Calculated properties

compound  case  theory  remark  N_s↑ − N_s↓ in the atom's PAW sphere [electrons]  p-orbital spin population in the atom's PAW sphere [electrons]
InGaZnO4 (amorphous, low density, 5.53 g/cm³)  O atom (neighbours In at 2.07 Å (which has 4 O), Zn at 2.21 Å (5 O), In at 2.27 Å (5 O), In at 2.30 Å (4 O); 2.76 Å from the defect) at an O vacancy (charge +1; the missing O was bonded to 1 In, 1 Ga and 1 Zn; nearest metals In at 2.3 Å, Zn at 2.3 Å, Ga at 2.6 Å, Zn at 3.2 Å and Zn at 3.4 Å)  r2SCAN  a learned potential made the glass; it may ionize in a larger cell  0.010  0.064